DFT results

r²SCAN gives orthorhombic Ce₃WN₆ [Cmc2₁] a Bader partial charge averaged over Ce sites of 2.12 e, a Bader partial charge averaged over W sites of 2.35 e and a Bader partial charge averaged over N sites of -1.45 e. r²SCAN predicts that La2Ir4InSb3 [P-4m2] has a Bader partial charge averaged over La sites of 1.63 e, a Bader partial charge averaged over Ir sites of -1.16 e, a Bader partial charge averaged over In sites of 0.54 e and a Bader partial charge averaged over Sb sites of 0.28 e. r²SCAN gives orthorhombic DySnGe [Cmcm] a Bader partial charge averaged over Dy sites of 1.50 e, a Bader partial charge averaged over Sn sites of -0.50 e and a Bader partial charge averaged over Ge sites of -1.00 e. r²SCAN predicts that Rb2CuF6 [I4/mmm] has a Bader partial charge averaged over Rb sites of 0.92 e, a Bader partial charge averaged over Cu sites of 1.81 e and a Bader partial charge averaged over F sites of -0.61 e. r²SCAN gives Au2Ga2Bi [I4/mmm] a Bader partial charge averaged over Au sites of -0.83 e, a Bader partial charge averaged over Ga sites of 0.56 e and a Bader partial charge averaged over Bi sites of 0.54 e. r²SCAN gives rhombohedral Y₂Ga₂Te [R-3m] a Bader partial charge averaged over Y sites of 1.68 e, a Bader partial charge averaged over Ga sites of -0.97 e and a Bader partial charge averaged over Te sites of -1.42 e. r2SCAN+rVV10 gives Rb4HgS3 [Cc] a Bader partial charge averaged over Rb sites of 0.79 e, a Bader partial charge averaged over Hg sites of 0.37 e and a Bader partial charge averaged over S sites of -1.18 e. r²SCAN gives ZrPdSn [F-43m] a Bader partial charge averaged over Zr sites of 1.67 e, a Bader partial charge averaged over Pd sites of -1.45 e and a Bader partial charge averaged over Sn sites of -0.21 e. r²SCAN predicts that triclinic MnGa₂TeS₃ [P1] has a Bader partial charge averaged over Mn sites of 1.18 e, a Bader partial charge averaged over Ga sites of 1.16 e, a Bader partial charge averaged over Te sites of -0.54 e and a Bader partial charge averaged over S sites of -0.98 e. r²SCAN predicts that orthorhombic MgPt₅ [Cmmm] has a Bader partial charge averaged over Mg sites of 1.66 e and a Bader partial charge averaged over Pt sites of -0.33 e. r²SCAN predicts that rhombohedral Ag₆SbAsS₆ [R3] has a Bader partial charge averaged over Ag sites of 0.41 e, a Bader partial charge averaged over Sb sites of 1.15 e, a Bader partial charge averaged over As sites of 0.81 e and a Bader partial charge averaged over S sites of -0.73 e. r2SCAN+U gives Ag2FeF6 [P42/mnm] a Bader partial charge averaged over Ag sites of 1.08 e, a Bader partial charge averaged over Fe sites of 2.14 e and a Bader partial charge averaged over F sites of -0.72 e. r²SCAN predicts that Sr2LaMg [P4mm] has a Bader partial charge averaged over Sr sites of 0.71 e, a Bader partial charge averaged over La sites of -0.15 e and a Bader partial charge averaged over Mg sites of -1.27 e. r²SCAN gives trigonal NaAgIrF₆ [P-31c] a Bader partial charge averaged over Na sites of 0.91 e, a Bader partial charge averaged over Ag sites of 0.88 e, a Bader partial charge averaged over Ir sites of 2.12 e and a Bader partial charge averaged over F sites of -0.65 e. r2SCAN+U predicts that monoclinic Cs₂SrCo₃F₁₂ [C2/m] has a Bader partial charge averaged over Cs sites of 0.94 e, a Bader partial charge averaged over Sr sites of 1.73 e, a Bader partial charge averaged over Co sites of 1.85 e and a Bader partial charge averaged over F sites of -0.76 e. r2SCAN+U predicts that monoclinic Sr₂Co(PO₄)₂ [P2₁/c] has a Bader partial charge averaged over Sr sites of 1.69 e, a Bader partial charge averaged over Co sites of 1.46 e, a Bader partial charge averaged over P sites of 3.86 e and a Bader partial charge averaged over O sites of -1.57 e.